DFT results

We ran LAK on Sn7Si (P-4m2) and found that its ΔHf is 0.08 eV atom⁻¹.
We ran GGA-PBEsol on LaHg2Al (Fm-3m) and found that its ΔHf is -0.44 eV atom⁻¹.